Simulation summary

Task: estimate the r2SCAN result for AgHgSiF$_7$ in I2$_1$2$_1$2$_1$.
Answer: formation enthalpy -2.38 eV atom⁻¹

Task: estimate the r2SCAN result for a (112)-oriented surface of Sc$_2$Mn$_3$Fe in Cmcm.
Answer: work function φ 3.48 eV